an extra N atom in amorphous Ta75Si25, mean over cells, at the most stable site | r²SCAN (remark: a most stable site has a host atom moved to another place, and a lower one may have been missed; a learned potential made the glass) | shortest N–host distance 2.11 Å | coordination number of N 6